Simulation summary

## Li2IrBr2Cl4 (P-1)
LDA results
remark: doubtful: it includes the strain energy of another functional's geometry
energy of mixing from Li2IrCl6 and Li2IrBr6 in the R-3 structure: -2.853 meV/atom